LDA predicts that rhombohedral Ta2Cr3Ru in R-3m has a D(E) averaged from about 0.2 eV below to about 0.2 eV above E_F of 1.473 states/eV per atom.
LDA gives orthorhombic CeGa in Cmcm a D(E) averaged from about 0.2 eV below to about 0.2 eV above E_F of 3.739 states/eV per atom, a ⟨v_F⟩ of 0.768 10⁵ m/s, a spin polarisation of the electronic states near the Fermi level of 56.96 % and a largest local magnetic moment (spin contribution) of 0.546 Bohr magnetons.
PBEsol gives tetragonal Ti4IrAu in P4/mmm (remark: doubtful: the average over energy may be far from the value at the Fermi level itself, and can even change the other way) a D(E) averaged from about 0.2 eV below to about 0.2 eV above E_F of 0.500 states/eV per atom.
optB86b-vdW gives monoclinic Pt3TeSe3S2 in Cm a D(E) averaged from about 0.2 eV below to about 0.2 eV above E_F of 0.200 states/eV per atom.